DFT results

[r2SCAN+rVV10//rev-vdW-DF2] reaction Ru(cymene)(chd)* → Ru(chd)* + cymene* on Ru(10-15), chd: 1,3-cyclohexadiene, cymene: p-cymene (remark: the same calculation in rev-vdW-DF2 missed its lab check; the barrier may be far too high, as the path may not begin at the reactant's lowest pose): reaction barrier measured from the adsorbed reactant = 1.04 eV, apparent activation barrier, referenced to the gas-phase reactant = -5.36 eV